Computed values

Q: What does hybrid DFT (HSE06) give for Zn2NH2F3 (space group Cmcm)?
A: The calculated bandgap is 5.04 eV.

Q: What does r²SCAN+U give for MoO2H (space group I4/m)?
A: The density is 4.49 g/cm³ and the energy relative to the most stable decomposition products is 85 meV atom⁻¹.